HSE06 ΔSCF on r²SCAN+rVV10 geometries run on α-cristobalite SiO2(101) with 4.9 single silanols per nm², Hf atom (in Cl3HfMgO; bonded to O and 3 Cl) of the adsorbed product of the step Mg-O-H* + HfCl4 → Mg-O-HfCl3* + HCl (earlier: MgCp2 binds at O-H and loses Cp as CpH, then H2O replaces the grafted group's Cp with OH, releasing CpH), coverage 0.61 per nm² (remark: not checked against measurements; the product may have lower forms; less sure for a transition metal in a compound) finished: core-level Hf 4f7/2 binding-energy shift (relative to Hf bonded to 4 Cl in gaseous HfCl4) = -1.71 eV